Calculated properties

clean (100) surface of molybdenum, simulation cell with a 0.79 nm² cross-section parallel to the surface by rev-vdW-DF2//r2SCAN+rVV10 (remark: r2SCAN+rVV10's magnetism here may be an artefact) → φ 4.36 eV
pseudomorphic Ag on Al(100), 1 monolayer by r2SCAN+rVV10 → E_vac − E_F 4.40 eV, nearest-neighbour distance between first-layer atoms and substrate Al atoms 2.75 Å, magnitude of the Hirshfeld spin moment per top-layer atom 0.00 Bohr magnetons, d-band center of the topmost atomic layer (E_F = 0) -5.09 eV
pseudomorphic Cu film on the bare W-terminated WC(0001) surface, 1 atomic layer by r2SCAN+rVV10 → E_vac − E_F 4.64 eV, nearest-neighbour distance between first-layer atoms and substrate W atoms 2.63 Å, QTAIM (Bader) charge per atom of the first layer -0.22 e, magnitude of the Hirshfeld spin moment per top-layer atom 0.00 Bohr magnetons, d-band center of the topmost atomic layer (E_F = 0) -2.63 eV
single tin atom on free-standing graphene with a triple vacancy, as adsorbed, periodic sheet model with 69 atoms by r2SCAN+rVV10 → work function on the adatom side of the sheet 4.68 eV
θ-CuAl2(001) slab with Al termination and a CN adsorbate layer, 1.46 nm² of surface per periodic cell by rev-vdW-DF2 (remark: the surface itself rearranges; at best metastable in rev-vdW-DF2; lies above a mixture of thinner and denser layers in rev-vdW-DF2; may be far too high, as forms that rebuild the surface were set aside) → work function of the adsorbate-covered surface at 11.6 per nm² 7.51 eV, mean Bader partial charge summed over each adsorbate, at 11.6 adsorbates per square nanometer -1.33 e
atomic F overlayer on the Al-terminated γ-TiAl(110) surface, 1.37 nm² of surface per periodic cell by rev-vdW-DF2 (remark: the surface itself rearranges; lies above a mixture of thinner and denser layers in rev-vdW-DF2) → work function of the adsorbate-covered surface at 6.6 per nm² 4.82 eV, mean Bader partial charge summed over each adsorbate, at 6.6 adsorbates per square nanometer -0.93 e, work function of the adsorbate-covered surface at 8.8 per nm² 4.75 eV, mean Bader partial charge summed over each adsorbate, at 8.8 adsorbates per square nanometer -0.92 e, work function of the adsorbate-covered surface at 13.1 per nm² 4.66 eV, mean Bader partial charge summed over each adsorbate, at 13.1 adsorbates per square nanometer -0.92 e
an adlayer of CH3C on Si-terminated tetragonal MoSi2(112), 1.24 nm² cell by rev-vdW-DF2 → work function of the adsorbate-covered surface at 0.8 per nm² 4.39 eV, mean Bader partial charge summed over each adsorbate, at 0.8 adsorbates per square nanometer -1.59 e, work function of the adsorbate-covered surface at 2.4 per nm² 4.12 eV, mean Bader partial charge summed over each adsorbate, at 2.4 adsorbates per square nanometer -1.62 e, work function of the adsorbate-covered surface at 9.7 per nm² 3.33 eV, mean Bader partial charge summed over each adsorbate, at 9.7 adsorbates per square nanometer -1.74 e
Mo3Si (Pm-3n), free-standing 0.42 nm diameter [111] nanowire, 8 atoms per repeat, as Mo6Si2 by PBEsol on rescaled r2SCAN geometries (remark: this method missed its lab check on elements' work functions; partly reconstructed from the ideal cut; counted from a Fermi level inside its gap) → electron work function 4.07 eV
pseudomorphic Fe on fcc Co(110), 3 monolayers by r2SCAN+rVV10 → E_vac − E_F 3.91 eV, nearest-neighbour distance between first-layer atoms and substrate Co atoms 2.42 Å, QTAIM (Bader) charge per atom of the first layer 0.13 e, magnitude of the Hirshfeld spin moment per top-layer atom 3.19 Bohr magnetons, d-band center of the topmost atomic layer (E_F = 0) -1.44 eV
CN adlayer on the Al/Ni-terminated NiAl(110) surface, 0.94 nm² of surface per periodic cell by rev-vdW-DF2 (remark: may be far too high, as forms that rebuild the surface were set aside) → work function of the adsorbate-covered surface at 12.8 per nm² 8.26 eV, mean Bader partial charge summed over each adsorbate, at 12.8 adsorbates per square nanometer -0.84 e
pseudomorphic Ir on Al(111), 2 monolayers by r2SCAN+rVV10 → E_vac − E_F 5.85 eV, nearest-neighbour distance between first-layer atoms and substrate Al atoms 2.55 Å, magnitude of the Hirshfeld spin moment per top-layer atom 0.27 Bohr magnetons, d-band center of the topmost atomic layer (E_F = 0) -2.05 eV
RhAl (Pm-3m, No. 221), freestanding [111]-oriented nanowire, 0.81 nm in diameter,, 20 atoms per unit cell, composition Al10Rh10 by PBEsol on rescaled r2SCAN geometries (remark: this method missed its lab check on elements' work functions) → electron work function 4.49 eV